rhombohedral Na2SrS2O8 (R-3m) was studied in r²SCAN, where its crystal density equals 3.42 g cm⁻³, its E_hull (compound itself excluded from the hull) equals 18 meV atom⁻¹ and its atomisation energy per atom equals 4.67 eV per atom. A (10-12)-oriented surface of hexagonal WRu7 intermetallic (P-6m2) was studied in r²SCAN, where its specific surface energy equals 3.2 J m-2.